gaseous B(vinyl), name: vinylboron; binary-encounter-Bethe (BEB) theory on G0W0 levels//ωB97X-D3(BJ) (remark: this method missed its lab check); peak total electron-impact ionisation cross-section: 7.26 Å²
gaseous AlMe(OMe)2, name: dimethoxo(methyl)aluminium; binary-encounter-Bethe (BEB) theory on G0W0 levels//ωB97X-D3(BJ) (remark: this method missed its lab check); peak total electron-impact ionisation cross-section: 15.6 Å²